Calculated properties

r²SCAN with a full core hole predicts that an O atom (of a hydroxyl; neighbours In at 2.19 Å (which has 6 O), In at 2.21 Å (6 O), In at 2.26 Å (6 O); H at 1.021 Å; 1.02 Å from the defect) at interstitial H (charge +1; as a hydroxyl; nearest metals Ga at 2.5 Å, Ga at 2.6 Å, In at 2.6 Å, In at 2.7 Å and In at 2.7 Å) in a-InGaZnO4 cooled at a rate of 3 × 10¹² K/s (1 eV smearing, energy calibration from the experimental ZnO peak position) (remark: such values missed their lab check; a learned potential made the glass) has an onset of the O K-edge absorption (where the cross-section reaches 0.25 Mb) of 532.75 eV, a centroid of the O K-edge absorption (over 528 to 548 eV) of 539.64 eV, a peak energy of the O K-edge absorption (1st of 2 peaks) of 534.5 eV and a peak energy of the O K-edge absorption (2nd of 2 peaks) of 540.0 eV.